First-principles data

Within r2SCAN meta-GGA, an O atom (bonded to 2 Ga and 1 Zn; 3.75 Å from the defect) at an O vacancy holding one H (charge -1; as H on metal; the missing O was bonded to 3 Ga; nearest metals Ga at 1.8 Å, Ga at 1.8 Å, Ga at 2.5 Å, Ga at 3.4 Å and Ga at 3.7 Å) in non-crystalline Ga-Zn oxide of metal composition Ga:Zn = 5:1 (remark: not checked against measurements; a learned potential made the glass; metals trap two of the electrons; without the cell's charged background, about 0.2 eV higher per unit of positive charge; with the core hole its sign may differ) is found to have an initial-state O 1s binding-energy shift (relative to its element's mean in the defect-free film) of -0.21 eV and an initial-state O 1s binding-energy shift (relative to the same atom without the defect) of -0.21 eV.
An O atom (bonded to 1 In and 3 Zn; to 1 In and 2 Zn without the defect; 3.00 Å from the defect) at an O vacancy holding two H (charge 0; as two H on metals; the missing O was bonded to 1 Ga and 3 Zn; nearest metals Zn at 1.9 Å, Zn at 2.0 Å, Zn at 2.5 Å, Ga at 3.2 Å and Zn at 3.3 Å) in a-InGaZnO (In:Ga:Zn = 2:1:3) was studied in r2SCAN meta-GGA (remark: not checked against measurements; a learned potential made the glass; with the core hole its sign may differ), where its initial-state O 1s binding-energy shift (relative to its element's mean in the defect-free film) equals 0.01 eV and its initial-state O 1s binding-energy shift (relative to the same atom without the defect) equals 0.20 eV.
Within r2SCAN meta-GGA, an O atom (bonded to 2 In and 2 Zn; 3.87 Å from the defect) at interstitial H (charge +1; as a hydroxyl; nearest metals In at 2.6 Å, In at 2.7 Å, In at 2.8 Å, In at 2.9 Å and Ga at 3.1 Å) in amorphous In-Ga-Zn oxide (In:Ga:Zn = 4:2:3) (remark: not checked against measurements; a learned potential made the glass; without the cell's charged background, about 0.2 eV higher per unit of positive charge; with the core hole its sign may differ) is found to have an initial-state O 1s binding-energy shift (relative to its element's mean in the defect-free film) of 0.33 eV and an initial-state O 1s binding-energy shift (relative to the same atom without the defect) of 0.00 eV.
Within r2SCAN meta-GGA, an O atom (bonded to 2 In and 2 Zn; 2.85 Å from the defect) at an O vacancy holding two H (charge +2; as one H on metal and a hydroxyl; the missing O was bonded to 2 In and 2 Zn; nearest metals In at 1.9 Å, Zn at 2.1 Å, Zn at 2.2 Å, In at 2.6 Å and Zn at 3.7 Å) in a-InGaZnO (In:Ga:Zn = 5:1:3) (remark: not checked against measurements; a learned potential made the glass; without the cell's charged background, about 0.2 eV higher per unit of positive charge; with the core hole its sign may differ) is found to have an initial-state O 1s binding-energy shift (relative to its element's mean in the defect-free film) of 0.34 eV and an initial-state O 1s binding-energy shift (relative to the same atom without the defect) of 0.41 eV.
Within r2SCAN meta-GGA, an O atom (bonded to 4 In; 3.29 Å from the defect) at an O vacancy (charge +2; the missing O was bonded to 3 In and 1 Zn; nearest metals Zn at 1.3 Å, In at 2.3 Å, In at 2.4 Å, In at 2.9 Å and Zn at 3.2 Å) in non-crystalline In-Zn oxide of metal composition In:Zn = 5:1 (remark: not checked against measurements; a learned potential made the glass; includes a lasting rearrangement of the glass; without the cell's charged background, about 0.2 eV higher per unit of positive charge; with the core hole its sign may differ) is found to have an initial-state O 1s binding-energy shift (relative to its element's mean in the defect-free film) of 0.39 eV and an initial-state O 1s binding-energy shift (relative to the same atom without the defect) of -0.02 eV.
Within r2SCAN meta-GGA, an O atom (bonded to 4 In; 2.85 Å from the defect) at an O vacancy holding one H (charge +1; as H on metal; the missing O was bonded to 4 In; nearest metals In at 2.0 Å, In at 2.4 Å, In at 2.5 Å, In at 2.6 Å and In at 3.4 Å) in amorphous form of In2O3 (remark: not checked against measurements; a learned potential made the glass; without the cell's charged background, about 0.2 eV higher per unit of positive charge; with the core hole its sign may differ) is found to have an initial-state O 1s binding-energy shift (relative to its element's mean in the defect-free film) of -0.03 eV and an initial-state O 1s binding-energy shift (relative to the same atom without the defect) of -0.03 eV.
Within r2SCAN meta-GGA, an O atom (bonded to 1 In and 3 Zn; 2.73 Å from the defect) at an O vacancy holding one H (charge +1; as H on metal; the missing O was bonded to 1 In and 3 Zn; nearest metals Zn at 1.7 Å, Zn at 2.0 Å, Zn at 2.3 Å, In at 2.8 Å and In at 3.1 Å) in non-crystalline In-Zn oxide of metal composition In:Zn = 1:2 (remark: not checked against measurements; a learned potential made the glass; includes a lasting rearrangement of the glass; without the cell's charged background, about 0.2 eV higher per unit of positive charge; with the core hole its sign may differ) is found to have an initial-state O 1s binding-energy shift (relative to its element's mean in the defect-free film) of 0.08 eV and an initial-state O 1s binding-energy shift (relative to the same atom without the defect) of 0.13 eV.
Within r2SCAN meta-GGA, an O atom (bonded to 3 Ga; 2.82 Å from the defect) at an O vacancy holding one H (charge +1; as H on metal; the missing O was bonded to 3 Ga; nearest metals Ga at 1.7 Å, Ga at 1.9 Å, Ga at 2.8 Å, Ga at 2.9 Å and Ga at 3.2 Å) in amorphous form of Ga2O3 (remark: not checked against measurements; a learned potential made the glass; without the cell's charged background, about 0.2 eV higher per unit of positive charge; with the core hole its sign may differ) is found to have an initial-state O 1s binding-energy shift (relative to its element's mean in the defect-free film) of 0.86 eV and an initial-state O 1s binding-energy shift (relative to the same atom without the defect) of 0.37 eV.